Computed values

When MgCd5S3Se3 (P3m1) is calculated with PBEsol, the CBM effective mass is 0.10 m0.
When zirconium germanate (ZrGeO4) (I-4m2, #119) is calculated with GW (G₀W₀@PBE), the theoretical direct band gap is 5.241 eV.
When SrBeO2 (Cmcm, #63) is calculated with PBE, the highest zone-center phonon frequency of the computed cell is 894.6 1/cm.
When RbO4Cl (F-43m, #216) (biaxially strained by +1.2% in the (001) plane) is calculated with PBE0@PBE, the theoretical direct band gap is 7.751 eV.